Calculated properties

Ge3 Pt1 Si1 Ta2 W1 (Pm) | PBE (remark: doubtful: the cell and its end members may not have kept one structure) | ΔE$_{mix}$ vs. Pm Ta$_2$WPtSi$_4$ and Pm Ta$_2$WPtGe$_4$: 0.689 meV/atom